Computed values

With r²SCAN, we obtain for B10Ca2Ir (space group Pbam, #55) a reflectivity (450 nm) of 32 %, a reflectivity (550 nm) of 38 %, a reflectivity (633 nm) of 34 % and a reflectivity (650 nm) of 33 %.
Calculations on In2Mg4Sr3 (space group C2/m, #12) with r²SCAN yield a reflectivity (450 nm) of 47 %, a reflectivity (550 nm) of 53 %, a reflectivity (633 nm) of 64 % and a reflectivity (650 nm) of 66 %.
Calculations on Cs4F12KMg3 (space group Im-3m, #229) with r²SCAN yield a reflectivity (450 nm) of 4 %, a reflectivity (550 nm) of 3 %, a reflectivity (633 nm) of 3 % and a reflectivity (650 nm) of 3 %.
Calculations on LiFeAs (space group P4/nmm) with r²SCAN yield a reflectivity (450 nm) of 40 %, a reflectivity (550 nm) of 46 %, a reflectivity (633 nm) of 45 % and a reflectivity (650 nm) of 46 %.